Formula, System, Method, Remark, Result
clean Ru(0001), "bis(diethylamino)silane adsorbed on a full inhibitor layer of aniline (bound by aniline → C6H6N* + ½ H2; 1.9 per nm²), 1.57 nm² cell, gas at 10 Pa", transition-state theory on rev-vdW-DF2//r2SCAN+rVV10, not checked against measurements; with estimated vibrations, "log10 θeq of the intact molecule at 250 °C, neglecting reactions 0.0"
"β-Si3N4(0001) with mixed OH/NH termination (6.0 and 6.0 groups per nm², respectively)", "MoOF4 adsorbed, 1.50 nm² cell, gas at 10 Pa", transition-state theory on ωB97M-V//r2SCAN+rVV10, not checked against measurements; includes a surface proton's move; the slab has a lower form, "log10 θeq of the intact molecule at 250 °C, neglecting reactions -2.6"
amorphous SiO2 with 4.1 OH/nm², "HfCl4 adsorbed on a full inhibitor layer of tris(dimethylamino)(methyl)silane (bound by SiMe(NMe2)3 + H* → SiC5H15N2* + C2H7N; 1.4 per nm²), 1.45 nm² cell, gas at 10 Pa", transition-state theory on r2SCAN+rVV10, not checked against measurements; one patch of a glass that a learned potential made; the slab has a lower form; with estimated vibrations, "log10 θeq of the intact molecule at 250 °C, neglecting reactions -5.3"
clean W(110), "HfCl4 adsorbed on a full inhibitor layer of butanethiol (bound by BuSH → C4H9* + S* + ½ H2; 2.7 per nm²), 1.48 nm² cell, gas at 10 Pa", transition-state theory on r2SCAN+rVV10, not checked against measurements; with estimated vibrations, "log10 θeq of the intact molecule at 250 °C, neglecting reactions -7.7"
amorphous Al2O3 with 7.2 OH/nm², "MoO2Cl2 adsorbed on a full inhibitor layer of chlorotrimethylsilane (bound by SiMe3Cl + H* → SiC3H9* + HCl; 2.7 per nm²), 1.11 nm² cell, gas at 10 Pa", transition-state theory on HSE06-D3(BJ)//r2SCAN+rVV10, not checked against measurements; one patch of a glass that a learned potential made; the slab has a lower form; with estimated vibrations, "log10 θeq of the intact molecule at 400 °C, neglecting reactions -8.7"